DFT results

MS2 predicts that α-stannous selenide (Pnma) (remark: doubtful: it includes the strain energy of another functional's geometry) has an energy of formation of -0.41 eV/atom. In experiments on SnSe (Pnma), the formation enthalpy is -0.477 eV/atom (298 K).
rev-vdW-DF2 gives a sheet of Hf2ZrTi2S10 (C2) (1 layer) (remark: doubtful: it includes the strain energy of another functional's geometry) an energy of formation of -1.58 eV/atom.
r2SCAN gives a sheet of BiSbSTe2 an energy of formation of -0.24 eV/atom.
PET-OMAD-S (machine-learned potential) predicts that monoclinic NbMoS4 (Cm) (remark: doubtful: it includes the strain energy of another functional's geometry) has an energy of formation of -1.06 eV/atom.
PET-MAD-S 1.6+D3(BJ) (machine-learned potential) predicts that a free-standing 2D crystal of monoclinic AgCuF4 (P2_1/c) (1 layer) has an energy of formation of -1.37 eV/atom.
PBE predicts that cubic CrFeCoSi (F-43m) (remark: doubtful) has an energy of formation of -0.24 eV/atom.
vdW-DF2 predicts that rhombohedral VGaO3 (R-3) (remark: doubtful: it includes the strain energy of another functional's geometry) has an energy of formation of -2.14 eV/atom.
PBE gives hexagonal PdNiSi (P-62m) an energy of formation of -0.62 eV/atom.
optB88-vdW gives a free-standing 2D crystal of rhombohedral GeBiSbTe4 (R3m) (1 layer) (remark: doubtful: it includes the strain energy of another functional's geometry) an energy of formation of -0.10 eV/atom.
LDA gives tetragonal AuZr2 (I4/mmm) an energy of formation of -0.44 eV/atom.
r2SCAN+rVV10 predicts that a free-standing 2D crystal of rhombohedral tantalum disulphide (R-3m) (1 layer) (remark: doubtful: it includes the strain energy of another functional's geometry) has an energy of formation of -1.16 eV/atom.
PBE+D3(BJ) predicts that TiSnS4 (C2/m) has an energy of formation of -0.89 eV/atom.
LDA predicts that triclinic SiGe3C2O2S2 (P1) (remark: doubtful: it includes the strain energy of another functional's geometry) has an energy of formation of -0.43 eV/atom.
PET-MAD-S 1.6 (machine-learned potential) gives orthorhombic TiNbGe4 (F222) an energy of formation of -0.37 eV/atom.
PBE predicts that monoclinic Pb2Si4C3Ge3 (Cm) (remark: doubtful: it includes the strain energy of another functional's geometry) has an energy of formation of 0.44 eV/atom.
PBEsol predicts that tetragonal ordered Cd0.8Zn0.2Se (I-4m2) has an energy of formation of -0.57 eV/atom.